Simulation summary

LDA predicts that TaPtTe4 [P2/m] has a calculated energy gap of 0.00 eV.
MACE-MPA-0 (machine-learned potential) gives monoclinic In2AlGaO6 [Cm, no. 8] ((001) plane strained biaxially by +1.5%) a volume of 12.8 Å^3/atom.